DFT results

formula	space group	functional	remark	result
AgAuBi2O4	C2/m	r²SCAN+D4	-	harmonic average of the effective mass of holes over crystal directions 1.528 mₑ; energy of mixing ΔE$_{mix}$ (reference states: AuBiO$_2$ and AgBiO$_2$, both in space group C2/m) -6.927 meV atom⁻¹
RbLiCdTe2	I-4m2	r2SCAN	-	harmonic average of the effective mass of holes over crystal directions 0.540 mₑ
NaKSeS	P3m1	LDA	-	harmonic average of the effective mass of holes over crystal directions 1.271 mₑ
TlKHgTe	F$\bar{4}$3m	PBEsol	-	harmonic average of the effective mass of holes over crystal directions 0.768 mₑ; arithmetic mean of the Voigt and Reuss shear moduli 4.64 GPa; polycrystalline Young's modulus (Hill) 13.04 GPa; c$_{11}$ 31.23 GPa; c$_{12}$ 19.02 GPa
CsAgCdTe2	I-4m2	mBEEF	doubtful	harmonic average of the effective mass of holes over crystal directions 0.542 mₑ
Pt$_4$SnSi$_3$S$_4$	P1	PBEsol	-	harmonic average of the effective mass of holes over crystal directions 0.410 mₑ; arithmetic mean of the Voigt and Reuss shear moduli 79.64 GPa; polycrystalline Young's modulus (Hill) 203.8 GPa; frequency of the highest optical mode at Γ in the computed cell 409.9 cm⁻¹; energy of mixing ΔE$_{mix}$ (reference states: PtSiS and PtSnS, both in space group Pca21) 36.56 meV atom⁻¹; Poisson's ratio (Voigt–Reuss–Hill average) 0.279
SnPbTi2O6	P4mm	LDA	doubtful: it relaxed to a cell whose proportions differ from the given one's by over 8%	harmonic average of the effective mass of holes over crystal directions 0.453 mₑ
Pb$_5$S$_2$Se$_2$Te	R3m	HLE16	-	harmonic average of the effective mass of holes over crystal directions 0.262 mₑ
TlInS$_2$	R3m	LDA	-	harmonic average of the effective mass of holes over crystal directions 0.335 mₑ
Ca$_2$SnP$_2$	Cmc2$_1$	mBEEF	-	harmonic average of the effective mass of holes over crystal directions 0.601 mₑ
Na$_3$In$_3$SeS$_5$	P31m	PBEsol	-	harmonic average of the effective mass of holes over crystal directions 0.711 mₑ; arithmetic mean of the Voigt and Reuss shear moduli 25.68 GPa; polycrystalline Young's modulus (Hill) 65.46 GPa; frequency of the highest optical mode at Γ in the computed cell 274.9 cm⁻¹; energy of mixing ΔE$_{mix}$ (reference states: NaInSe$_2$ and NaInS$_2$, both in space group P$\bar{3}$m1) 4.066 meV atom⁻¹; Poisson's ratio (Voigt–Reuss–Hill average) 0.275
MgZn4S5	I-4	mTASK	-	harmonic average of the effective mass of holes over crystal directions 0.524 mₑ
YHSeS	Pm	r²SCAN+D3(BJ)	-	harmonic average of the effective mass of holes over crystal directions 0.617 mₑ; frequency of the highest optical mode at Γ in the computed cell 2635 cm⁻¹; energy of mixing ΔE$_{mix}$ (reference states: YHSe$_2$ and YHS$_2$, both in space group Pmn21) 8.909 meV atom⁻¹
In2AlP2As	Cm	r2SCAN	-	harmonic average of the effective mass of holes over crystal directions 0.221 mₑ
KLiZrF$_6$	P312	PBEsol	doubtful	harmonic average of the effective mass of holes over crystal directions 7.492 mₑ
Ca$_3$S$_2$Te	P$\bar{3}$m1	r²SCAN+D4	-	harmonic average of the effective mass of holes over crystal directions 0.479 mₑ
BiInS$_3$	Cmc2$_1$	r²SCAN+D3(BJ)	-	harmonic average of the effective mass of holes over crystal directions 0.753 mₑ
BaCoS2O8	C2/m	r2SCAN	doubtful	harmonic average of the effective mass of holes over crystal directions 6.896 mₑ
GaAlB$_2$N$_4$	R3m	r2SCAN	-	harmonic average of the effective mass of holes over crystal directions 0.637 mₑ
Na$_3$LiTe$_2$	P$\bar{4}$m2	PBEsol	-	harmonic average of the effective mass of holes over crystal directions 0.599 mₑ; arithmetic mean of the Voigt and Reuss shear moduli 10.80 GPa; polycrystalline Young's modulus (Hill) 27.78 GPa; c$_{11}$ 36.56 GPa; c$_{12}$ 14.20 GPa
Rh$_4$As$_4$SO$_3$	Cm	r2SCAN	-	harmonic average of the effective mass of holes over crystal directions 0.675 mₑ
AsSCl	P6$_3$mc	r²SCAN+D3(BJ)	-	harmonic average of the effective mass of holes over crystal directions 0.978 mₑ
Li$_3$SeO$_4$F	P$\bar{4}$3m	TASK	doubtful	harmonic average of the effective mass of holes over crystal directions 4.159 mₑ
TiSiC$_2$	R3m	rSCAN	-	harmonic average of the effective mass of holes over crystal directions 1.368 mₑ
Ag$_2$SiSe$_3$	Cmc2$_1$	r2SCAN	-	harmonic average of the effective mass of holes over crystal directions 0.748 mₑ
TaSe$_2$H	R3m	MS-PBEl	-	harmonic average of the effective mass of holes over crystal directions 1.011 mₑ
KTiF$_5$	Immm	LDA	doubtful	harmonic average of the effective mass of holes over crystal directions 9.033 mₑ
CaSc$_2$O$_4$	Fd$\bar{3}$m	r²SCAN+D3(BJ)	-	harmonic average of the effective mass of holes over crystal directions 1.556 mₑ
Cd2ThS4	Cmmm	r²SCAN+D3(BJ)-ATM	-	harmonic average of the effective mass of holes over crystal directions 0.504 mₑ
Ag2CdSiO4	I-42m	r2SCAN	doubtful	harmonic average of the effective mass of holes over crystal directions 1.810 mₑ
Cs2Na3H5	C2/m	PBEsol	doubtful	harmonic average of the effective mass of holes over crystal directions 1.362 mₑ
MgZnSn2As4	I-4	r2SCAN	-	harmonic average of the effective mass of holes over crystal directions 0.130 mₑ